An O atom (neighbours In at 2.08 Å (which has 5 O), In at 2.15 Å (6 O), In at 2.19 Å (6 O), In at 2.23 Å (6 O)) in amorphous In-Zn oxide (In:Zn = 2:1) (defect-free, quenched sample 4) was studied in LAK ΔSCF on r2SCAN geometries (remark: not checked against measurements; a learned potential made the glass), where its core-level O 1s binding-energy shift (relative to its element's mean in the defect-free film) equals 0.06 eV.

An O atom (bonded to 2 In at 2.06 to 2.10 Å and 1 Hf at 2.17 Å; 4.1 Å from the defect's centre; 1.4 Å into the amorphous In2O3 from the interface) at Al on In's site with added H (charge +1; 1.0 Å into the amorphous HfO2 from the interface) in a stack of amorphous HfO$_{2}$ film on amorphous In$_{2}$O$_{3}$ was studied in PBEsol ΔSCF on HSE06 geometries (remark: atoms' shifts narrowly missed their lab check; one small model of the interface), where its core-level O 1s binding-energy shift (relative to the same atom without the defect) equals -0.39 eV, its initial-state part of the O 1s shift (relative to the same atom without the defect) equals -0.58 eV and its final-state (screening) part of the O 1s shift (relative to the same atom without the defect) equals 0.19 eV.

An O atom (bonded to C; one of 3 alike) of intact adsorbed dicobalt hexacarbonyl tert-butylacetylene on hydroxylated monoclinic HfO$_{2}$ ($\bar{1}$11) facet with 2.3 terminal OH and 2.3 μ-OH groups per nm² (surface coverage 0.76 nm⁻²) was studied in HSE06 ΔSCF on r2SCAN+rVV10 geometries (remark: not checked against measurements; less sure, as electrons probably drifted into a level that the hole pulls down), where its core-level O 1s binding-energy shift (relative to O bonded to C in gaseous CCTBA) equals -0.20 eV.

Within r2SCAN ΔSCF, an O atom (of a hydroxyl; neighbours In at 2.24 Å (which has 5 O), In at 2.29 Å (6 O), In at 2.37 Å (6 O); H at 0.982 Å; 0.98 Å from the defect) at interstitial H (charge -1; as a hydroxyl; nearest metals In at 2.4 Å, In at 2.5 Å, In at 2.5 Å, In at 2.9 Å and Ga at 3.2 Å) in a-In-Ga-O (cation ratio In:Ga = 2:1) (remark: a learned potential made the glass; it may ionize in a larger cell; metals trap two of the electrons, and in HSE06 such forms are almost never as stable as charge +1; includes a lasting rearrangement of the glass; without the cell's charged background, about 0.2 eV higher per unit of positive charge) is found to have a core-level O 1s binding-energy shift (relative to its element's mean in the defect-free film) of 0.59 eV.